First-principles data

| crystal | space group | method | result |
|---|---|---|---|
| Rh5Zn2SnB2 | P4/mbm | DFT-r2SCAN | EFG V_zz (Zn) 1.43 ×10²¹ V/m²; electric field gradient asymmetry η at the zinc nucleus 0.79; Zn quadrupolar coupling magnitude 4.22 MHz; highest-frequency Zn NQR line 1.16 MHz; EFG V_zz (Sn) 11.2 ×10²¹ V/m²; electric field gradient asymmetry η at the tin nucleus 0.00 |
| K2Pb2SeS2 | C2/m | r²SCAN+rVV10 | EFG V_zz (K) 2.35 ×10²¹ V/m²; electric field gradient asymmetry η at the potassium nucleus 0.65; K quadrupolar coupling magnitude 3.43 MHz; highest-frequency K NQR line 1.83 MHz; EFG V_zz (Pb) 28.5 ×10²¹ V/m²; electric field gradient asymmetry η at the lead nucleus 0.76 |